First-principles data

amorphous InGaO_x (In/Ga = 1/5), Ga atom (bonded to 4 O; 3.16 Å from the defect) at an O vacancy holding two H (charge +2; as one H on metal and a hydroxyl; the missing O was bonded to 1 In and 2 Ga; nearest metals Ga at 1.8 Å, Ga at 1.9 Å, In at 2.5 Å, Ga at 3.2 Å and Ga at 3.6 Å) by r²SCAN (remark: such values missed their lab check; a learned potential made the glass) => ⁷¹Ga quadrupolar coupling constant C_Q -19.6 MHz, EFG asymmetry parameter η 0.38
hydroxylated α-Al2O3(0001) (15.3 bridging OH nm⁻²), reaction O-H* + O-W(NtBu)2(NMe2)* → (O)2W(NtBu)2* + HNMe2 (later ligand exchange; following O-H* + W(NtBu)2(NMe2)2 → O-W(NtBu)2(NMe2)* + HNMe2; the grafted W is bonded to one O and two OH of the surface), cell area 1.37 nm² by r²SCAN+rVV10 (remark: not checked against measurements) => reaction energy to the infinitely separated products, at the most favorable site found 0.91 eV, reaction energy with the products still adsorbed -0.02 eV
pristine hexagonal La2O3(0001), F atom (bonded to 3 La of the surface; F-surface La 2.46 to 2.59 Å) of reacted XeF2 (split into Xe (on La) and 2 × F (on La)), 0.83 nm⁻² coverage by HSE06 ΔSCF on r²SCAN+rVV10 geometries (remark: its lab check passed, but had no case like this; other products may be lower; a little less sure, as it converged slowly) => F 1s BE (vs. E_vac of the adsorbate-free surface, one-point calibration to experiment) 689.03 eV
W(110), with half a layer of O in threefold hollows (2×1), recoil ejection of W from the surface, kick along the outward normal to the W atom, which has 10 W-W and 1 W-O bonds to the surface and lies 1.20 Å below the highest atom, 1.13 nm² cell at 0 K by r²SCAN+rVV10 on r²SCAN geometries (remark: the same calculation in r2SCAN missed its lab check on differences between elements' cohesive energies; the free atom's calculated spin isn't the real one's) => energy to remove a neutral W atom to infinity without relaxation 10.38 eV
Al-As bond oxidation in an aqueous medium with Br2 as the oxidizing agent (AlAs represented by an Al(OH)2(H2O)-AsH2 cluster), with 3 extra water molecules treated explicitly, 1 mol L⁻¹ etchant, oxidation via a multistep mechanism by LC-ωPBE-D3(BJ)/SMD//B3LYP-D4 (remark: this method missed its lab check; rough, as its top isn't a saddle; the metal has fewer neighbors than in many solids, so may react far more easily than its film; the metal may hold too few waters; ωB97M-V's barriers on metals are below measured ones) => Δ‡G at 25 °C (greatest increase from the reactants or any preceding local minimum) 3.4 kJ/mol, per-bond log10 TST rate (rate in s⁻¹) for 1 M etchant at T = 25 °C 12.2
pre-reactive complex for the protonolysis reaction Sn(OH)3Cl + H2O → Sn(OH)4 + HCl in the gas phase, multiplicity = 1 by ωB97M-V//ωB97X-D3(BJ) (remark: not checked against measurements) => enthalpy at 298 K with respect to the infinitely separated reactants -52.5 kJ/mol
gaseous Ta(NtBu)(NEt2)2, name: (tert-butylimido)bis(diethylamido)tantalum by G0W0@ωB97X-D3(BJ)//ωB97X-D3(BJ) (remark: not checked against measurements) => ionization energy of occupied level 13, counted from the highest, degenerate levels grouped 13.4 eV, ionization energy of occupied level 14, counted from the highest, degenerate levels grouped 13.5 eV, ionization energy of occupied level 15, counted from the highest, degenerate levels grouped 13.8 eV, ionization energy of occupied level 16, counted from the highest, degenerate levels grouped 14.0 eV, ionization energy of occupied level 17, counted from the highest, degenerate levels grouped 14.5 eV, ionization energy of occupied level 18, counted from the highest, degenerate levels grouped 14.7 eV
near-interface Ge dangling bond backed by three Ge, Al2O3 on Ge(001), 0.6 Å into the Ge from interface 2, the lower (001) face of Ge against Al2O3, total charge 0, reaction: among the atoms of Ge• + HCl, a step that breaks O-Al, Al-Cl, O-H and Al-Cl and forms Ge-Cl, Ge-H and Al-O by HSE06 (remark: one path at one site in one model; not checked against measurements) => reaction energy, ΔE 2.10 eV
amorphous InGaO_x (In/Ga = 3/1), O atom (bonded to 4 In; 3.66 Å from the defect) at an O vacancy holding two H (charge +2; as one H on metal and a hydroxyl; the missing O was bonded to 3 In and 1 Ga; nearest metals In at 2.1 Å, Ga at 2.2 Å, In at 2.2 Å, In at 2.5 Å and In at 3.4 Å) by LAK on r²SCAN geometries (remark: such values missed their lab check; a learned potential made the glass) => ¹⁷O quadrupolar coupling constant C_Q -1.95 MHz
interstitial hydrogen near the interface between Si3N4 and Si(111), a-Si3N4 at 3.1 Å from interface 2, q = +1 with 2 bonded Si, q = -1 with 1 bonded Si, Fermi level at E_V(Si), against gas-phase H2 molecules by r²SCAN (remark: one site in one model; includes a wider rearrangement of the stack; not converged with the cell's size; not checked against measurements) => formation energy for a defect charge of +1 -2.15 eV
cubic yttrium oxide, F(O)–N(O) pair, charge -1, spin 1/2, about C1 symmetry, nucleus: O with 4 Y at 2.21 to 2.29 Å, 2.25 Å from the atom with the most spin by DD-PBE0 on HSE06 geometries (remark: this charge is never the stable one) => ¹⁷O isotropic hyperfine coupling constant -14.8 MHz, axial component of the ¹⁷O hyperfine tensor, (A∥ − A_iso)/2 -3.73 MHz, integrated spin magnetization in the atom's Voronoi volume 0.069 electrons
F2(ads) on bare monoclinic-phase HfO2(001), coverage 0.95 per nm², reacted: split into 2 × F (on Hf), 1 F-F bond opened by RPBE-D3//r²SCAN+rVV10 (remark: not checked against measurements; the surface is metastable, as it has a lower form) => E_ads for reactive adsorption from the gas phase (negative if exothermic) -5.61 eV